crystal  space group  functional  result  experiment
tetragonal Li2O  P42/mnm, tetragonal  r²SCAN  calculated least direct gap 4.24 eV  -
Li2MgTiO4  I-42m  HSE06  calculated least direct gap 6.82 eV; density 2.80 g/cm³; energy above competing phases 59 meV/atom  -
Cs3AlTe3  P21/c  HSE06  calculated least direct gap 3.12 eV; calculated band gap with spin-orbit coupling 2.93 eV  -
manganocolumbite (MnNb2O6)  -  HSE06  calculated least direct gap 3.88 eV; density 5.28 g/cm³; energy above competing phases -44 meV/atom  density = 5.28 g/cm³ (manganocolumbite)
rhombohedral Ag2MoBr6  R-3, rhombohedral  HSE06  calculated least direct gap 0.39 eV  -
tetragonal Ag2HgSiTe4  I-42m, tetragonal  HSE06  calculated least direct gap 0.68 eV  -
BiInSeS2  Pnma  HSE06  calculated least direct gap 2.30 eV; calculated band gap with spin-orbit coupling 1.68 eV  -
orthorhombic Nb2SbO6F  Imma, orthorhombic  HSE06  calculated least direct gap 3.36 eV; calculated band gap with spin-orbit coupling 3.02 eV  -